First-principles data

Q: What does DFT-PBEsol give for a neutral lithium interstitial in trigonal LiSrZnF$_6$ (P312, #149) (cell size N$_{atoms}$ = 27)?
A: The density of states within about 0.4 eV of the Fermi level is 0.646 states/eV per atom.

Task: estimate the DFT-PBEsol result for a neutral Y-on-Te antisite (next to 4 Sr and 2 Y) in Sr4YTe5 (I4/m) (30-atom cell).
Answer: density of states within about 0.4 eV of the Fermi level 0.575 states/eV per atom

Task: estimate the r2SCAN+rVV10 result for a neutral scandium monovacancy in tetragonal SrScAs (P4/nmm, #129) (cell size N$_{atoms}$ = 48).
Answer: density of states within about 0.4 eV of the Fermi level 0.779 states/eV per atom

Q: What does DFT-PBEsol give for a neutral Au-on-Y antisite (4-fold site) in Y5Rh2Au (Fmmm) (32-atom cell)?
A: The density of states within about 0.4 eV of the Fermi level is 0.838 states/eV per atom.

Task: estimate the DFT-PBEsol result for Mg3Y3ZnSi2 (P-62m).
Answer: density of states within about 0.4 eV of the Fermi level 0.463 states/eV per atom

Q: What does DFT (r2SCAN) give for a neutral nitrogen monovacancy (next to 3 Hf, 1 Nb and 2 Zr) in tetragonal Hf$_2$ZrNbN$_4$ (I$\bar{4}$m2, #119) (cell size N$_{atoms}$ = 32)?
A: The density of states within about 0.4 eV of the Fermi level is 0.364 states/eV per atom.

Task: estimate the HSE12s result for a neutral phosphorus antisite on the arsenic site (site 1 of 2) in rhombohedral Y$_8$As$_4$PSe$_3$ (R$\bar{3}$m, #166) (cell size N$_{atoms}$ = 32).
Answer: density of states within about 0.4 eV of the Fermi level 0.258 states/eV per atom

Task: estimate the hybrid DFT (HSE06) result for a neutral niobium monovacancy in cubic K$_2$NbRuO$_6$ (Fm$\bar{3}$m, #225) (cell size N$_{atoms}$ = 40) (remark: doubtful: the cells may be in different spin or electronic states, so their differences needn't come from the stated change).
Answer: density of states within about 0.4 eV of the Fermi level 0.133 states/eV per atom

Q: What does hybrid DFT (HSE06) give for V substituting for Ti in CaTi2O4 (Cmcm) (1 in 12) (remark: doubtful: the cells may be in different spin or electronic states, so their differences needn't come from the stated change)?
A: The density of states within about 0.4 eV of the Fermi level is 0.011 states/eV per atom.

Q: What does BLYP give for a substitutional aluminum impurity at the lead site in trigonal Ag$_5$Pb$_2$O$_6$ (P$\bar{3}$1m, #162) (site fraction 1/4)?
A: The density of states within about 0.4 eV of the Fermi level is 0.074 states/eV per atom.

Task: estimate the rev-vdW-DF2 result for a neutral gallium monovacancy in tetragonal Sc$_6$InGa (P4/mmm, #123) (cell size N$_{atoms}$ = 32) (remark: doubtful: the average over energy may be far from the value at the Fermi level itself, and can even change the other way).
Answer: density of states within about 0.4 eV of the Fermi level 1.502 states/eV per atom

Task: estimate the DFT (r2SCAN) result for a neutral hafnium monovacancy (site 3 of 3) in monoclinic Hf$_5$TiN$_6$ (P2/m, #10) (cell size N$_{atoms}$ = 24).
Answer: density of states within about 0.4 eV of the Fermi level 0.289 states/eV per atom

Q: What does vdW-DF2 give for Ba2InGa7 (P-4m2)?
A: The density of states within about 0.4 eV of the Fermi level is 0.301 states/eV per atom.

Q: What does optB88-vdW give for LaZnIn (P63mc)?
A: The density of states within about 0.4 eV of the Fermi level is 0.367 states/eV per atom.

Task: estimate the DFT (r2SCAN) result for a neutral carbon monovacancy (next to 5 Ta and 1 Zr) in tetragonal ZrTa$_3$C$_4$ (I4/mmm, #139) (cell size N$_{atoms}$ = 40).
Answer: density of states within about 0.4 eV of the Fermi level 0.289 states/eV per atom

Q: What does r2SCAN+rVV10 give for orthorhombic Ba$_2$MnSi$_3$ (Fmmm, #69)?
A: The density of states within about 0.4 eV of the Fermi level is 0.454 states/eV per atom, the spin polarisation near the Fermi level is -26.84 % and the largest spin moment on one atom is 4.012 μB.

Q: What does DFT-PBEsol give for trigonal HfMoGe (P31m, #157)?
A: The density of states within about 0.4 eV of the Fermi level is 0.872 states/eV per atom.

Task: estimate the vdW-DF-C09 result for BaTiRhP2 (barium titanium rhodium phosphide) (I-4m2).
Answer: density of states within about 0.4 eV of the Fermi level 0.484 states/eV per atom

Task: estimate the hybrid DFT (HSE06) result for a neutral gold monovacancy (next to 3 Ag, 1 Au and 8 Pd) in triclinic Pd$_4$Au$_2$Ag (P1, #1) (cell size N$_{atoms}$ = 28).
Answer: density of states within about 0.4 eV of the Fermi level 0.678 states/eV per atom

Task: estimate the DFT-PBEsol result for a substitutional tin impurity at the zirconium site in rhombohedral Zr$_2$Ti$_2$VN$_5$ (R$\bar{3}$m, #166) (site fraction 1/8) (remark: doubtful: the cells may differ in a second way, such as a distortion that only some of them made, so their differences needn't come from the stated change).
Answer: density of states within about 0.4 eV of the Fermi level 0.449 states/eV per atom

Task: estimate the r2SCAN+rVV10 result for trigonal Ti$_2$CoNi$_2$Si$_4$ (P3m1, #156).
Answer: density of states within about 0.4 eV of the Fermi level 0.314 states/eV per atom

Task: estimate the PBEsol+SOC result for rhombohedral Zr$_6$Fe$_7$ (R$\bar{3}$m, #166).
Answer: density of states within about 0.4 eV of the Fermi level 1.091 states/eV per atom, largest spin moment on one atom 1.512 μB and largest orbital moment on one atom, in size 0.046 μB

Q: What does DFT (r2SCAN) give for a neutral Zr vacancy (14-fold site) in Zr3ZnN (Cmcm) (30-atom cell)?
A: The density of states within about 0.4 eV of the Fermi level is 0.656 states/eV per atom.

Task: estimate the DFT-PBEsol result for a neutral rhodium antisite on the yttrium site in hexagonal Y$_2$Rh$_3$Si (P6$_3$/mmc, #194) (cell size N$_{atoms}$ = 36).
Answer: density of states within about 0.4 eV of the Fermi level 0.582 states/eV per atom

Q: What does DFT (r2SCAN) give for Se substituting for P in Cr6AlP (Pm-3) (1 in 4)?
A: The density of states within about 0.4 eV of the Fermi level is 0.684 states/eV per atom.

Q: What does DFT-PBEsol give for a neutral bismuth monovacancy in orthorhombic FeBiO$_4$ (Cmmm, #65) (cell size N$_{atoms}$ = 24)?
A: The density of states within about 0.4 eV of the Fermi level is 0.491 states/eV per atom, the spin polarisation near the Fermi level is -13.10 %, the net spin moment of the cell is 9.972 μB and the largest spin moment on one atom is 1.993 μB.

Q: What does DFT (r2SCAN) give for a neutral niobium monovacancy in tetragonal TiTaNb$_2$Co$_8$ (P$\bar{4}$m2, #115) (cell size N$_{atoms}$ = 24) (remark: doubtful)?
A: The density of states within about 0.4 eV of the Fermi level is 1.086 states/eV per atom, the spin polarisation near the Fermi level is -18.90 %, the net spin moment of the cell is 22.34 μB and the largest spin moment on one atom is 1.630 μB.

Task: estimate the DFT-PBEsol result for a neutral indium monovacancy in tetragonal ScCo$_2$In (P4/mmm, #123) (cell size N$_{atoms}$ = 32).
Answer: density of states within about 0.4 eV of the Fermi level 0.945 states/eV per atom

Q: What does rVV10 give for a neutral antimony antisite on the tellurium site (site 5 of 9) in triclinic InSb$_5$Te$_9$ (P1, #1) (cell size N$_{atoms}$ = 30)?
A: The density of states within about 0.4 eV of the Fermi level is 0.375 states/eV per atom.

Q: What does DFT-PBEsol give for orthorhombic Ta$_4$Mo$_2$ZnGa$_3$ (Amm2, #38)?
A: The density of states within about 0.4 eV of the Fermi level is 0.334 states/eV per atom.

Task: estimate the hybrid DFT (HSE06) result for a neutral In vacancy (site 3 of 3) in Ba2In4GeSn3 (P-4m2) (30-atom cell).
Answer: density of states within about 0.4 eV of the Fermi level 0.322 states/eV per atom

Task: estimate the hybrid DFT (HSE06) result for a neutral zirconium antisite on the gallium site in orthorhombic Zr$_5$Ga$_2$Sb (Fmmm, #69) (cell size N$_{atoms}$ = 32).
Answer: density of states within about 0.4 eV of the Fermi level 0.710 states/eV per atom